First-principles data

compound & symmetry & system & functional & remark & result \\
\hline
(0 1 0) Nb$_{3}$WMo$_{6}$ surface & P2$_{1}$/m & 6.7 Å thin film & hybrid DFT (HSE06) & - & DOS near E$_{F}$ (about ±0.2 eV) 0.770 states/eV per atom \\
TaPt$_{2}$SSe$_{5}$ & Cm & ultrathin sheet, 1 monolayer & SG4 & doubtful: it includes the strain energy of another functional's geometry & formation energy from the elements -0.5 eV/atom \\
(0 1 0) La$_{3}$Al$_{2}$Sn$_{2}$ surface & Immm & 11.4 Å thin film & hybrid DFT (HSE06) & - & DOS near E$_{F}$ (about ±0.2 eV) 0.649 states/eV per atom \\
Lu$_{4}$Ru$_{7}$Ge$_{6}$ & Im$\bar{3}$m & neutral Ru on the Lu site ($\mathrm{Ru_{Lu}}$), pure-element reservoirs, 34-atom supercell & optB88-vdW & doubtful: it includes the strain energy of another functional's geometry & formation energy E$_{f}$ 2.8 eV \\
PbCdSn$_{2}$Se$_{4}$ & Pmmm & neutral Sn vacancy ($\mathrm{V_{Sn}}$), pure-element reservoirs, 32-atom supercell & r²SCAN+rVV10 & doubtful & formation energy E$_{f}$ 0.7 eV \\
Co2HfSiGe & Cmcm & - & DFT (LDA) & - & DOS near E$_{F}$ (about ±0.4 eV) 0.644 states/eV per atom \\
WS$_{2}$O & Cmme & - & PET-OMAD-S (machine-learned potential) & doubtful: it relaxed to a cell whose proportions differ from the given one's by over 8% & highest phonon frequency at q = 0 for the cell used in the calculation 840.2 cm-1; mixing energy relative to WO$_{3}$ and WS$_{3}$ in the P4/nmm structure -5.248 meV/atom \\
PtCoGe & - & (010) film, about 9 Å thick (on the ordered crystal's own axes), with Ni for the outermost Co & hybrid DFT (HSE06) & - & calculated E$_{g}$ 0.0 eV \\
calcium metagermanate perovskite & Pnma & substitutional Er impurity at the Ca site ($\mathrm{Er_{Ca}}$), 1-in-8 replacement & hybrid DFT (HSE06) & - & calculated energy separation between the highest filled and lowest empty states 0.000 eV \\
AuAsO$_{3}$ & C2/m & - & hybrid DFT (HSE06) & doubtful: it includes the strain energy of another functional's geometry & formation energy from the elements -0.7 eV/atom \\
SrCoGa5 & P4/mmm & Ba substituting for Sr, 1 in 4 & DFT (r2SCAN) & - & substitutional energy 0.9 eV \\
Cu$_{7}$Ge & Fm$\bar{3}$m & neutral Ge vacancy ($\mathrm{V_{Ge}}$), 32-site supercell & DFT (r2SCAN) & - & average nearest-neighbor outward relaxation at the defect site -0.055 Å; greatest distance moved by any host atom 0.055 Å \\
NiPd$_{3}$Au$_{3}$Al & C2/c & - & PET-OMat-S (machine-learned potential) & - & S-wave velocity of the polycrystalline material 1.663 km s⁻¹; θ$_{D}$ from the mean sound velocity 224.2 K \\
(0 1 0) InGa$_{4}$NAs$_{4}$ surface & Cm & 5.9 Å thin film & DFT-PBEsol & - & E$_{surf}$ 0.6 J m-2 \\
(0 1 0) Ir$_{2}$Rh$_{3}$ surface & P2$_{1}$/m & 5.7 Å thin film & TM & doubtful & DOS near E$_{F}$ (about ±0.2 eV) 1.510 states/eV per atom \\
NaBaTa2O6 & Cmmm & neutral Na-on-Ta antisite, 30-atom cell, from the pure elements & r²SCAN+D3(BJ) & doubtful: it includes the strain energy of another functional's geometry & formation energy E$_{f}$ 4.1 eV \\
Ga6Al2AsSb7 & Cm & - & DFT (r2SCAN) & - & formation energy from the elements -0.3 eV/atom \\
TiNbAu & P4/nmm & neutral Nb on the Ti site ($\mathrm{Nb_{Ti}}$), pure-element reservoirs, 24-atom supercell & r²SCAN+SOC & doubtful: it includes the strain energy of another functional's geometry & formation energy E$_{f}$ 0.5 eV \\
Ti4ZnGa11 & P4mm & - & r²SCAN+SOC & - & formation energy from the elements -0.4 eV/atom \\
(0001) Fe$_{6}$ZrGe$_{4}$ surface & R$\bar{3}$m & 13.1 Å thin film & DFT (r2SCAN) & not the ground state & calculated E$_{g}$ 0.0 eV \\
L12 Fe$_{3}$Ga & Pm$\bar{3}$m & - & PBEsol+DMFT & - & largest paramagnetic-state d-shell local moment at long times 1.780 μB; maximum instantaneous local moment of a d shell 2.325 μB \\
Na3N & Pm-3m & neutral N vacancy, 32-atom cell, N-rich & optB88-vdW & doubtful: it includes the strain energy of another functional's geometry & formation energy E$_{f}$ 0.1 eV \\
(1 0 0) Ti$_{2}$NiAl surface & I4/mmm & 10.3 Å thin film & HSEsol & - & DOS near E$_{F}$ (about ±0.2 eV) 0.585 states/eV per atom \\
scheelite-type praseodymium arsenate & - & - & PBEsol+SOC & - & largest atomic spin magnetic moment 1.834 μB; maximum absolute site-resolved orbital moment m$_{orb}$ 1.378 μB \\
Pd$_{6}$InBi$_{2}$ & - & film, in (10$\bar{1}$0) orientation,, approximately 13 Å thick, indexed in the ordered unit cell, with Ni on the outermost Pd sites & hybrid DFT (HSE06) & - & DOS near E$_{F}$ (about ±0.2 eV) 0.266 states/eV per atom \\
WRu$_{3}$Ge$_{4}$ & R3 & - & TM & - & DOS near E$_{F}$ (about ±0.4 eV) 0.609 states/eV per atom \\
(0 1 0) Ba$_{2}$SbSnP surface & P2$_{1}$/m & 6.9 Å thin film & hybrid DFT (HSE06) & - & calculated smallest valence-to-conduction band gap at the same k-point 1.282 eV \\
Ca$_{4}$BiSb$_{3}$Se$_{8}$F$_{4}$ & I4mm & - & r²SCAN+D3(BJ) & - & V/N 23 Å³ per atom \\
Fe$_{12}$GaSn & P2/m & - & DFT-PBEsol & - & formation energy from the elements 0.0 eV/atom \\
Ti$_{5}$Si$_{4}$ & P4$_{1}$2$_{1}$2 & substitutional Al impurity at the Si site ($\mathrm{Al_{Si}}$) (site 2 of 2), 1-in-16 replacement & DFT (r2SCAN) & - & DOS near E$_{F}$ (about ±0.4 eV) 0.623 states/eV per atom \\
Ca$_{3}$Pd$_{2}$ & R$\bar{3}$ & substitutional Hf impurity at the Ca site ($\mathrm{Hf_{Ca}}$) (14-fold site), 1-in-18 replacement & vdW-DF-C09 & doubtful: it includes the strain energy of another functional's geometry & substitutional energy 0.3 eV \\
AgCu2Al & Pmmn & (100) surface, 4.3 Å film & hybrid DFT (HSE06) & - & WF 4.3 eV \\